First-principles data

SiC in P3m1, B_C (site 5 of 5), 1-in-20 replacement | DFT (r2SCAN) (remark: doubtful) | substitution energy: 2.3 eV
NaMg₂AlS₄ (100) in I4̄2m, 15.0 Å thick film | hybrid DFT (HSE06) | calculated band gap E_g: 3.1 eV
MgCd₂Zn₃S₆ (101̄0) in P31m, 11.7 Å thick film | MACE-MPA-0 (machine-learned potential) | surface formation energy: 0.3 J/m2
CuI2O6 in P21/m, neutral Cu interstitial, 36-atom cell | r²SCAN+rVV10 | cell spin magnetic moment: 3 μ_B | maximum local spin moment: 0.571 μ_B
FeCu₄S₄ in I4̄2m, neutral Cu_S, periodic cell with 36 atoms | DFT-PBEsol | mean outward NN displacement Δr around the defect: 0.146 Å | maximum change in position of a host atom: 0.391 Å
Nb₂V₃Al (101̄0) in P6₃/mmc, 12.7 Å thick film | SG4 | E_vac − E_F: 4.0 eV
Ir₂NiO₆ (001) in P4₂/mnm, 13.9 Å thick film | DFT-PBEsol | DOS within ~0.2 eV of E_F: 0.602 states/eV per atom | spin polarization near E_F: -5.87 % | maximum local spin moment: 1.207 μ_B
LiLuS₂ in R3̄m | DFT-PBEsol | stiffness matrix element C44: 26.76 GPa | ν_VRH: 0.229 | longitudinal acoustic velocity (polycrystalline average): 4.347 km/s | shear sound speed (polycrystalline): 2.578 km/s | elastic Debye temperature θ_D: 320.2 K
Sr2IrGe in Amm2 | BLYP (remark: doubtful: it includes the strain energy of another functional's geometry) | ΔE_f: -0.6 eV/atom
Ta₃Au₂ in I4/mmm, neutral Vac_Au, periodic cell with 25 atoms | hybrid DFT (HSE06) | DOS within ~0.4 eV of E_F: 0.472 states/eV per atom
IrAgCu₆ in P4/mmm, Mg_Ag, 1-in-4 replacement | r²SCAN+SOC | DOS within ~0.4 eV of E_F: 0.530 states/eV per atom
RuAl2 in I4/mmm, Be substituting for Al, 1 in 18 | DFT (r2SCAN) | unit-cell edge length a: 3.108 Å | c: 8.410 Å | avg. dopant–NN distance (14 neighbors): 2.762 Å | relative variation of the volume per atom: -1.320 %
MgCdZn4S6 in R3, Hg substituting for Cd, 1 in 4 | GW (G₀W₀@r²SCAN) | calculated maximum bandgap in the neighbourhood of the Fermi energy: 3.385 eV | calculated ε(lowest unoccupied) − ε(highest occupied): 3.385 eV
Al₂Cu, (010)-oriented film, approximately 8 Å thick, {110} in cubic notation | rev-vdW-DF2 (remark: doubtful) | DOS within ~0.2 eV of E_F: 0.297 states/eV per atom
La8Zn in I4/mmm | DFT-PBEsol | DOS within ~0.2 eV of E_F: 1.466 states/eV per atom | Hill shear modulus: 11.90 GPa | Hill-averaged Young's modulus: 31.49 GPa | stiffness matrix element C11: 53.41 GPa | stiffness matrix element C12: 18.24 GPa | stiffness matrix element C13: 19.25 GPa
La₄Ge₂As in I4̄2d, Ga_Ge, 1-in-8 replacement | hybrid DFT (HSE06) | substitution energy: 0.9 eV
CaRh₂GaSi (100) in P4/nmm, 6.2 Å thick film | hybrid DFT (HSE06) | calculated band gap E_g: 0.0 eV
Pt₂Au₃ in R3̄m | hybrid DFT (HSE06) | calculated band gap E_g: 0.0 eV
GeSi3 in P-4m2, (100) surface, 9.7 Å film, hydrogen-capped | DFT (r2SCAN) | ionisation energy: 4.7 eV
W₅Mo₇ in P2/m, neutral Cᵢ, periodic cell with 24 atoms | DFT (r2SCAN) | DOS within ~0.4 eV of E_F: 0.569 states/eV per atom
CaFeC, (100) film, about 12 Å thick (on the ordered crystal's own axes) | DFT-PBEsol | E_vac − E_F: 3.4 eV
Tl₂ReCl₂Br₄ (110) in C2/m, 5.7 Å thick film | PBEsol+SOC (remark: not the ground state) | EA: 5.0 eV
Ti₃Te₄, (110)-oriented film, around 7 angstroms thick, outermost tellurium swapped out for sulfur | hybrid DFT (HSE06) (remark: doubtful) | ionisation energy: 4.9 eV
Y₆AuSe₅ in C2/m | hybrid DFT (HSE06) | DOS within ~0.4 eV of E_F: 0.286 states/eV per atom
YRhAu₂ in P4/mmm, Sr_Y, 1-in-8 replacement | DFT-PBEsol (remark: doubtful) | substitution energy: 1.6 eV
FeCo₃ in P3̄m1 | MEAM (force field) | K_0: 195 GPa
oP10-FeB₄ | DFT (LDA) | DOS within ~0.4 eV of E_F: 0.364 states/eV per atom
SrCu₂As₂, (100)-oriented film, ~11 Å thick, indexed on the ordered crystal's axes, outermost Cu replaced by Ni | DFT (r2SCAN) | E_vac − E_F: 4.0 eV
HfZrAsP in P-3m1, Ta substituting for Hf, 1 in 8 | DFT (r2SCAN) | unit-cell edge length a: 3.732 Å | c: 12.57 Å | avg. dopant–NN distance (6 neighbors): 2.627 Å | relative variation of the volume per atom: -0.716 %
PtAg₃ (311) in Pm3̄m, 3.6 Å thick film | DFT-PBEsol | surface formation energy: 1.5 J/m2
Mg3SbAs5 in Cc | DFT (r2SCAN) | V/N: 23 Å³ per atom
Cs2ZnSnSe4 in I-42m | PET-OMat-S (machine-learned potential) | Hill shear modulus: 9.38 GPa | Hill-averaged Young's modulus: 23.72 GPa | stiffness matrix element C11: 29.22 GPa | stiffness matrix element C12: 8.33 GPa | stiffness matrix element C13: 3.74 GPa | stiffness matrix element C33: 67.75 GPa